Computed values

Ge2Ga2Te5 (P-3m1) (-1% biaxial strain in the (0001) plane) was studied in DFT-LDA (remark: doubtful), where its density of states within about 0.2 eV of the Fermi level equals 0.397 states/eV per atom and its energy relative to the unstrained cell equals 1.575 meV/atom.

the Mn-Co compound Mn₇Co (Im3̄m) was studied in DFT-LDA, where its density of states within about 0.2 eV of the Fermi level equals 1.941 states/eV per atom and its largest spin moment on one atom equals 0.001 μB.

Within r2SCAN meta-GGA, NaCl-type HgS is found to have a density of states within about 0.2 eV of the Fermi level of 0.439 states/eV per atom, a mean Fermi velocity of 5.202 10⁵ m/s and an energy relative to the P63mc (form 1) structure of 148.0 meV/atom.

Within DFT (PBEsol), hexagonal YFeO₃ (P6₃/mmc) (+1.5% biaxial strain in the (0001) plane) (remark: not the ground state) is found to have a density of states within about 0.2 eV of the Fermi level of 0.483 states/eV per atom, a spin polarisation near the Fermi level of 24.29 %, a largest spin moment on one atom of 3.080 μB, an energy relative to the unstrained cell of 2.534 meV/atom and a mean in-plane stress, positive in tension of 2.381 GPa.

Within DFT (PBEsol), barium bismuth tantalum oxide (Ba₂BiTaO₆) (P4/mmm) is found to have a density of states within about 0.2 eV of the Fermi level of 0.087 states/eV per atom.

Within DFT (PBEsol), Hf₄TiC₂N₃ (R3m) (+0.75% uniaxial strain along [0001]) is found to have a density of states within about 0.2 eV of the Fermi level of 0.253 states/eV per atom, an energy relative to the unstrained cell of 0.890 meV/atom and a uniaxial stress, positive in tension of 3.266 GPa.

Within DFT (PBE), PbRuO₃Te (Amm2) is found to have a density of states within about 0.2 eV of the Fermi level of 0.481 states/eV per atom, a spin polarisation near the Fermi level of 5.09 % and a largest spin moment on one atom of 0.663 μB.

Within DFT-LDA, Ga4C (R-3m) is found to have a density of states within about 0.2 eV of the Fermi level of 0.276 states/eV per atom and an energy relative to the P-43m structure of -102.2 meV/atom.

Ti4H5 (P-42m) was studied in DFT-LDA, where its density of states within about 0.2 eV of the Fermi level equals 0.550 states/eV per atom.

rubidium manganese telluride (RbMnTe₂) (I4̄m2) (+3% biaxial strain in the (001) plane, other dimensions held) was studied in DFT (PBEsol), where its density of states within about 0.2 eV of the Fermi level equals 0.462 states/eV per atom, its mean Fermi velocity equals 3.573 10⁵ m/s, its spin polarisation near the Fermi level equals 99.99 %, its largest spin moment on one atom equals 3.788 μB and its mean in-plane stress, positive in tension equals 1.461 GPa.

Within LAK, ZrSiS₄ (R3̄m) is found to have a density of states within about 0.2 eV of the Fermi level of 0.457 states/eV per atom.

the Hf-Ti compound HfTi₃ (Imm2) (+2.4% uniaxial strain along [100]) was studied in DFT (PBEsol), where its density of states within about 0.2 eV of the Fermi level equals 1.117 states/eV per atom, its mean Fermi velocity equals 2.567 10⁵ m/s, its energy relative to the unstrained cell equals 3.223 meV/atom and its uniaxial stress, positive in tension equals 2.097 GPa.

the Ta-Ru compound TaRu (P4/mmm) was studied in DFT (PBE), where its density of states within about 0.2 eV of the Fermi level equals 1.010 states/eV per atom and its mean Fermi velocity equals 4.873 10⁵ m/s.

Within DFT (PBE), niobium iron boride (NbFeB) (P6̄2m) (remark: doubtful) is found to have a density of states within about 0.2 eV of the Fermi level of 0.693 states/eV per atom, a spin polarisation near the Fermi level of 0.09 % and a largest spin moment on one atom of 0.141 μB.

Within DFT (PBEsol), the Ti-Mo compound TiMo (Cmmm) (+2.4% shear strain between [100] and [010]) is found to have a density of states within about 0.2 eV of the Fermi level of 1.138 states/eV per atom, a mean Fermi velocity of 4.635 10⁵ m/s, an energy relative to the unstrained cell of 1.273 meV/atom and a shear stress of 1.165 GPa.

Ni3Cu3Sn2 (Pmm2) was studied in DFT-LDA, where its density of states within about 0.2 eV of the Fermi level equals 0.506 states/eV per atom.

lithium titanium molybdenum oxide (Li₂TiMoO₆) (P4/mmm) was studied in WC (remark: doubtful), where its density of states within about 0.2 eV of the Fermi level equals 0.069 states/eV per atom.

Hf2PtCu (P4/mmm) was studied in DFT-LDA (remark: doubtful), where its density of states within about 0.2 eV of the Fermi level equals 0.764 states/eV per atom.

Cd2LaTaN4 (I-4m2) (at 6 GPa) was studied in TPSS, where its density of states within about 0.2 eV of the Fermi level equals 0.068 states/eV per atom.

chromium zinc telluride (CrZn₂Te₃) (Imm2) (at 6 GPa) was studied in r2SCAN meta-GGA, where its density of states within about 0.2 eV of the Fermi level equals 0.336 states/eV per atom, its spin polarisation near the Fermi level equals 100 % and its largest spin moment on one atom equals 3.702 μB.

Within r2SCAN meta-GGA, PtCdSi (F-43m) is found to have a density of states within about 0.2 eV of the Fermi level of 0.401 states/eV per atom and a mean Fermi velocity of 10.17 10⁵ m/s.

lead niobium oxide (PbNbO₃) (Pm3̄m) (on the lattice of PbTiO3) was studied in DFT (PBEsol), where its density of states within about 0.2 eV of the Fermi level equals 0.362 states/eV per atom.

A sheet of YCl (+2.4% biaxial strain in its plane) was studied in DFT (PBEsol), where its density of states within about 0.2 eV of the Fermi level equals 1.787 states/eV per atom, its energy relative to the unstrained cell equals 8.641 meV/atom and its mean in-plane stress, positive in tension equals 1.537 N/m.

yttrium bismuth phosphide (Y₂BiP₃) (P6̄m2) (on the lattice of Y2TlP3) was studied in r2SCAN meta-GGA (remark: doubtful), where its density of states within about 0.2 eV of the Fermi level equals 0.051 states/eV per atom.